With DFT (r2SCAN), we obtain for Ca on Ga's site next to interstitial Ga in wurtzite GaN (P63mc) (charge +2) a Bader charge of Ga (one atom 1.1 Å from the defect's centre) of 1.54 e, a Bader charge of N (mean over 2 atoms 1.8 Å from the defect's centre) of -1.63 e, a Bader charge of N (one atom 2.4 Å from the defect's centre) of -1.64 e, a Bader charge of N (one atom 2.5 Å from the defect's centre) of -1.59 e, a Bader charge of Ga (mean over 2 atoms 3.0 Å from the defect's centre) of 1.56 e and a Bader charge of N (one atom 3.1 Å from the defect's centre) of -1.67 e. Calculations on a Si atom (bonded to 2 Si at 2.41 to 2.47 Å and 1 Ge at 2.58 Å; 1.7 Å from the defect's centre; 0.5 Å into the Si from the interface) at a Si vacancy (charge -2; 0.7 Å into the Si0.5Ge0.5 from the interface) in a stack of fully strained Si0.5Ge0.5 epilayer on (001)-oriented silicon with HSE06 ΔSCF (remark: atoms' shifts narrowly missed their lab check; one small model of the interface; the frozen core made Si's shifts 12% too large in test molecules; includes this model's interface dipole) yield a core-level Si 2p binding-energy shift (relative to the mean line inside the Si0.5Ge0.5 without the defect) of -0.08 eV. Calculations on Rh2Si (Pnma, No. 62) (structure type Co2Si, lattice parameters b < a < c, [010] tensile test under uniaxial stress conditions) with RPBE (remark: not checked against measurements; in r2SCAN an instability sets in before the peak) yield an engineering tensile strain at the peak stress of 17.5 %. Calculations on the band of the C-C stretch of CH bonded to two C and Hf (the lower in wavenumber of 2 such; 2 modes per cell) at the reacting site after the step O-H* + HfCp2Me2 → O-Hf(C5H5)2Me* + CH4 on α-cristobalite SiO2(101) slab bearing 4.9 single silanols (≡Si-OH) per square nanometer of surface (in-plane cell area of 1.6 nm²) with DFT-PBEsol (remark: such values missed their lab check in r2SCAN+rVV10; the product may have lower forms) yield a harmonic wavenumber (intensity-weighted mean) of 1139 cm-1. With DFT (r2SCAN), we obtain for vacancy-compensated Ba-doped Pca2₁ Hf0.25Zr0.75O2, Ba on 3.12% of cation sites and vacancies on 1.56% of O sites (stress-free, one Zr24Hf7BaO63 SQS, monodomain, 1 = long axis, 3 = polarization direction with fluorite as the nonpolar reference) (remark: not checked against measurements) a piezoelectric constant d33 of -1.7 pm/V, a piezoelectric constant d31 of -3.9 pm/V, a piezoelectric constant d32 of -3.6 pm/V, a piezoelectric constant d15 of -4.2 pm/V, a piezoelectric constant d24 of 7.3 pm/V and a piezoelectric constant d33,f of a clamped film (along c) of -3.89 pm/V. Calculations on the reaction SiCl* + H* → HCl* + Si* on Si/Ti-terminated Ti5Si3(0001) with harmonic transition-state theory on rev-vdW-DF2 (remark: this method missed its lab check on barriers; the program warned about an electronic state; only an estimate, as no saddle converged) yield a log10 of the forward rate constant in s⁻¹ (200 °C, per site at unit coverages) of -11.2, a log10 of the forward rate constant in s⁻¹ (300 °C, per site at unit coverages) of -7.0, a log10 of the forward rate constant in s⁻¹ (400 °C, per site at unit coverages) of -4.0 and a log10 of the backward rate constant in s⁻¹ (300 °C, per site at unit coverages) of 11.8. Calculations on Ir self-diffusion along the coincidence interface of Ir(111) with bcc Ta(110) (6:5 interface supercell, azimuthal rotation 19.5°, misfit strain of 0.8% and -1.3% taken up by Ta) with DFT-PBEsol (remark: the same calculation in r2SCAN missed its lab check; an idealized interface; metastable, as the host can rebuild around the defect) yield an activation energy including any defect formation (along [-101]) of 3.19 eV and an activation energy including any defect formation (along [1-21]) of 3.23 eV. With r2SCAN on HSE06 geometries, we obtain for the W_Hf defect in hafnium(IV) oxide (HfO2) (Pca2_1, No. 29) (charge -3, spin 1/2, about C1 symmetry, nucleus: Hf with 7 O at 2.06 to 2.20 Å, 3.48 Å from the atom with the most spin) (remark: hardly checked against measurements for such a metal; the electron may be partly the host's own; the isotropic part lacks core polarization) an isotropic ¹⁷⁷Hf hyperfine coupling a of 12.4 MHz and an axial ¹⁷⁷Hf hyperfine coupling b (A∥ = a + 2b) of 0.36 MHz. Calculations on the reaction RuO4 → RuO3* + O* (dissociative adsorption) on Ru(0001) surface, no adsorbates or surface termination groups (A = 1.01 nm² per surface cell) with rev-vdW-DF2//r2SCAN+rVV10 (remark: not checked against measurements) yield an adsorption energy before reaction (negative if bound) of -4.09 eV. Calculations on a free-standing (001) film of 6 cation layers cut from monoclinic (P21/c) Hf0.5Zr0.5O2 (Hf and Zr in alternate planes, 2×1 cell, bare, doped with 1 Ti for Hf per 53 Å² cell, dopants in the second cation layer at the face with the lower vacuum level before doping) with one-shot HSE06 on r2SCAN+rVV10 orbitals and geometries (remark: the same calculation in r2SCAN+rVV10 missed its lab check) yield a segregation energy from the film's middle (negative if favorable) of -0.111 eV per Ti. Calculations on the gas-phase dissociative electron attachment e⁻ + Ti(OtBu)4 → Ti(OtBu)3⁻ + OtBu with r2SCAN-D4//ωB97X-D3(BJ) (remark: not checked against measurements) yield a thermochemical threshold energy at 0 K of 4.21 eV. Calculations on an N atom (in NH2; bonded to 2 H, and to 2 Rh of the surface) of the adsorbed product of the step NH3 → NH2* + H* (NH3 dissociates at a bond to H) on adsorbate-free Rh (111) facet (surface coverage 1.01 nm⁻²) with r2SCAN+rVV10 (remark: the product may have lower forms) yield a bond length N-H of 1.02 Å, a shortest bond length N-Rh (to the surface) of 2.04 Å, a longest bond length N-Rh (to the surface) of 2.06 Å and a height above the adsorbate-free surface's top heavy atom of 1.7 Å.